Within r²SCAN, HfPdCu2 (Pmmn) is found to have a N_5d(E_F) of Hf in states/(eV·Hf atom) of 0.73, a N_4d(E_F) of Pd in states/(eV·Pd atom) of 0.15 and a N_3d(E_F) of Cu in states/(eV·Cu atom) of 0.099.
CoV4S8 (#194) was studied in r²SCAN, where its N_3d(E_F) of Co in states/(eV·Co atom) equals 0.027, its N_3d(E_F) of V in states/(eV·V atom) equals 0.12 and its N_3p(E_F) of S in states/(eV·S atom) equals 0.013.
Within r²SCAN, Ca3AuAl3Sn2 (#189) is found to have a N_3d(E_F) of Ca in states/(eV·Ca atom) of 0.10, a N_5d(E_F) of Au in states/(eV·Au atom) of 0.084, a N_3p(E_F) of Al in states/(eV·Al atom) of 0.14, a N_5s(E_F) of Sn in states/(eV·Sn atom) of 0.040 and a N_5p(E_F) of Sn in states/(eV·Sn atom) of 0.15.
Within r²SCAN, MgTa2B6 (P6/mmm) is found to have a N_5d(E_F) of Ta in states/(eV·Ta atom) of 0.42 and a N_2p(E_F) of B in states/(eV·B atom) of 0.067.
Within r²SCAN, Y3AsP2 (#139) is found to have a N_4d(E_F) of Y in states/(eV·Y atom) of 0.074, a N_4s(E_F) of As in states/(eV·As atom) of 0.00, a N_4p(E_F) of As in states/(eV·As atom) of 0.087 and a N_3p(E_F) of P in states/(eV·P atom) of 0.066.
Within r2SCAN+rVV10, Sr2InGeSe5 (Cmc21) is found to have a N_4d(E_F) of Sr in states/(eV·Sr atom) of 0.026, a N_5s(E_F) of In in states/(eV·In atom) of 0.13, a N_5p(E_F) of In in states/(eV·In atom) of 0.016, a N_4s(E_F) of Ge in states/(eV·Ge atom) of 0.090, a N_4p(E_F) of Ge in states/(eV·Ge atom) of 0.048 and a N_4p(E_F) of Se in states/(eV·Se atom) of 0.052.
Within r²SCAN, FePt5P (#123) is found to have a N_3d(E_F) of Fe in states/(eV·Fe atom) of 0.78, a N_5d(E_F) of Pt in states/(eV·Pt atom) of 0.16 and a N_3p(E_F) of P in states/(eV·P atom) of 0.086.
Y2RhIr4B4 (Fmmm) was studied in r²SCAN, where its N_4d(E_F) of Y in states/(eV·Y atom) equals 0.63, its N_4d(E_F) of Rh in states/(eV·Rh atom) equals 0.43, its N_5d(E_F) of Ir in states/(eV·Ir atom) equals 0.18 and its N_2p(E_F) of B in states/(eV·B atom) equals 0.14.
Sr2CaGe2 (P4/mbm) was studied in r²SCAN, where its N_4d(E_F) of Sr in states/(eV·Sr atom) equals 0.53, its N_3d(E_F) of Ca in states/(eV·Ca atom) equals 0.47, its N_4s(E_F) of Ge in states/(eV·Ge atom) equals 0.005 and its N_4p(E_F) of Ge in states/(eV·Ge atom) equals 0.72.
NiRh4Zn (#12) was studied in r²SCAN, where its N_3d(E_F) of Ni in states/(eV·Ni atom) equals 1.00, its N_4d(E_F) of Rh in states/(eV·Rh atom) equals 1.58 and its N_3d(E_F) of Zn in states/(eV·Zn atom) equals 0.029.
Within r2SCAN+rVV10, La4IrS3 (#139) is found to have a N_5d(E_F) of La in states/(eV·La atom) of 1.49, a N_4f(E_F) of La in states/(eV·La atom) of 0.15, a N_5d(E_F) of Ir in states/(eV·Ir atom) of 0.55 and a N_3p(E_F) of S in states/(eV·S atom) of 0.079.
Within r2SCAN+rVV10, NiAu2Sb6 (#162) is found to have a N_3d(E_F) of Ni in states/(eV·Ni atom) of 0.45, a N_5d(E_F) of Au in states/(eV·Au atom) of 0.13, a N_5s(E_F) of Sb in states/(eV·Sb atom) of 0.057 and a N_5p(E_F) of Sb in states/(eV·Sb atom) of 0.35.